Computed values

| Formula | Symmetry | Method | Formation energy [eV per atom] |
|---|---|---|---|
| Pb4SnSe3TeS | #6 | DFT-PBEsol | -0.5 |